RuBi4Cl2 (space group I4/m)
functional: r2SCAN+D3(BJ)
CBM effective mass: 0.88 m₀

NbMo2S3Te2Se (space group Cm)
functional: HSE06+D3(BJ)
remark: doubtful: it includes the strain energy of another functional's geometry
ΔHf: -0.79 eV/atom

Hg₂Be₂S₃Te (space group P4mm, tetragonal)
functional: DFT (PBEsol)
reflectance (589 nm): 36.52 %
refractive index at 589 nm: 2.514
imaginary part of the refractive index at 589 nm: 1.869
refractive index at 193 nm: 1.799
imaginary part of the refractive index at 193 nm: 2.255

Zr₅NbC₅ (zirconium niobium carbide) (space group C2/m, monoclinic), uniaxially strained by +0.75% along [001]
functional: r2SCAN meta-GGA
unit-cell parameter a: 10.39 Å
lattice constant b: 4.658 Å
c-axis length: 6.658 Å
density: 6.620 g cm⁻³
⟨dNN⟩: 2.280 Å
shortest C–neighbor distance in the first coordination shell: 2.251 Å

Tl₂YBiS₄ (thallium yttrium bismuth sulfide) (space group P1̄, triclinic)
functional: r2SCAN meta-GGA
calculated bandgap energy: 0.00 eV

NbSeBr₂ (space group C2, monoclinic)
functional: MACE-MPA-0+D3(BJ) (machine-learned potential)
remark: doubtful: it relaxed to a cell whose proportions differ from the given one's by over 8%
atomic volume: 26.5 Å3/atom

Ir-Co-Al compound IrCoAl₂ (space group P4/mmm, tetragonal), biaxially strained by +3% in the (001) plane
functional: DFT-LDA
electronic DOS in a window of about ±0.2 eV centered on the Fermi energy: 0.453 states/eV per atom
mean Fermi speed: 3.034 10⁵ m/s
highest spin magnetic moment among all atomic sites: 0.002 Bohr magnetons
spin polarization near the Fermi level: 2.64 %

Sr₄Zr₃O₁₀ (strontium zirconium oxide) (space group I4/mmm, tetragonal), [100] axis strained by +3%, remaining dimensions unchanged
functional: HSE06 hybrid DFT
⟨dNN⟩: 2.216 Å
shortest Zr–neighbor distance in the first coordination shell: 2.059 Å
largest Zr–ligand distance in the first coordination shell: 2.130 Å

Mg2TiSiN4 (space group Pmn21)
functional: TM
atomic volume: 11.5 Å3/atom

FeCoNi₆B₄ (iron cobalt nickel boride) (space group Amm2, orthorhombic), pressure: 12 GPa
functional: DFT (PBEsol)
electronic DOS in a window of about ±0.4 eV centered on the Fermi energy: 0.744 states/eV per atom
spin polarization near the Fermi level: -13.58 %
highest spin magnetic moment among all atomic sites: 1.451 Bohr magnetons

NbMnAl (space group P63/mmc), spins alternating (11-20) planes
functional: HSE06 hybrid DFT
net spin moment: 0.00 Bohr magnetons per atom

Sc₆PAs₅ (space group C2/m, monoclinic)
functional: HSE06 hybrid DFT
electronic DOS in a window of about ±0.4 eV centered on the Fermi energy: 0.088 states/eV per atom

Cs₂Li₂HfS₄ (cesium lithium hafnium sulfide) (space group C222, orthorhombic)
functional: GW (G0W0@HSE06)
calculated bandgap energy: 5.15 eV

Mo-Ir-Cu compound Mo₃Ir₂Cu₃ (space group R32, rhombohedral)
functional: r2SCAN-L
electronic DOS in a window of about ±0.2 eV centered on the Fermi energy: 0.713 states/eV per atom

ScZrNO₂ (space group I2₁2₁2₁, orthorhombic), pressure: 8 GPa
functional: HSE06 hybrid DFT
calculated bandgap energy: 3.43 eV

SiC (carborundum) (space group P3m1, trigonal), biaxially strained by +2% in the (112̄0) plane
functional: r2SCAN50
calculated Eg^dir: 6.467 eV
observed: unstrained SiC (3C, F-43m): smallest direct gap 5.8 eV (X5v-X1c critical point transition, assigned with band calculation, reflectivity)